HfNiZn5 (P4/mmm, #123) / BLYP / density of states within about 0.2 eV of the Fermi level: 0.435 states/eV per atom
NaSi (sodium monosilicide) (C2/c, #15), (001) plane strained biaxially by +2.4%, remaining dimensions unchanged / HSE06@PBE / calculated band gap: 1.61 eV
antiperovskite Fe3GaC, FM state / LDA / density of states within about 0.4 eV of the Fermi level: 1.031 states/eV per atom / spin polarisation near the Fermi level: -40.14 % / largest spin moment on one atom: 1.056 μB
TaNbSi2 (R-3m), at 4 GPa / r2SCAN / density of states within about 0.2 eV of the Fermi level: 0.568 states/eV per atom / mean Fermi velocity: 5.335 10⁵ m/s
ordered ReS0.5Se1.5 (P3m1, #156) / LDA / density of states within about 0.2 eV of the Fermi level: 0.679 states/eV per atom
ZrTi2NbSi8 (Amm2, #38) / PET-OMAD-S (machine-learned potential) / lowest optical phonon at the zone centre (negative if imaginary): 151.3 cm⁻¹
B20 cobalt monosilicide / WC / lowest optical phonon at the zone centre (negative if imaginary): 197.9 cm⁻¹
GeSb2Te4 (GST-124), atomically thin sheet / HSE06@PBE / calculated smallest direct gap: 0.940 eV